At the r2SCAN level, silicon-site carbon paired with oxygen-site fluorine ($\mathrm{C_{Si}}$–$\mathrm{F_{O}}$) in quartz (SiO$_2$) (space group P3$_2$21) (charge 0, C1 symmetry, local vibrational mode: the 3rd highest of 4, in a phonon gap) (remark: its lab check passed, but had no case like this; may lie within the host's longitudinal optical band) shows a ¹²C→¹³C isotope shift of the harmonic frequency for the defect's C atom of -4.2 cm⁻¹. At the r2SCAN level, C on O's site next to Mg on Hf's site in monoclinic HfO2 (space group P21/c) (charge +2, at a 3-fold site of O, C1 symmetry, local vibrational mode: the highest of 3, mainly a stretch of O-C) (remark: its lab check passed, but had no case like this) shows a ¹²C→¹³C isotope shift of the harmonic frequency for the defect's C atom of -29.8 cm⁻¹ and a harmonic isotopic shift on replacing ¹⁶O with ¹⁸O at a site 1.31 Å from the defect's C of -22.6 cm⁻¹. According to r2SCAN, silicon-site boron paired with a carbon interstitial ($\mathrm{B_{Si}}$–$\mathrm{C_{i}}$) in 4H-SiC (4H polytype, charge 0, Cs symmetry, local vibrational mode: the highest of 5, shared by the defect's B and C) has a ¹²C→¹³C isotope shift of the harmonic frequency for the defect's C atom of -27.6 cm⁻¹ and a Δω$_{harm}$ (¹¹B→¹⁰B at defect B) of 32.4 cm⁻¹. According to r2SCAN, a hydrogen interstitial defect paired with an oxygen interstitial defect ($\mathrm{H_{i}}$–$\mathrm{O_{i}}$) in c-Si (charge -1, Cs symmetry, local vibrational mode: the 4th highest of 5, a bend or wag of H across its bond to Si) has a Δω$_{harm}$ (H→D at the defect) of -216.7 cm⁻¹ and a harmonic H/D frequency ratio with the defect's H replaced by D of 1.380.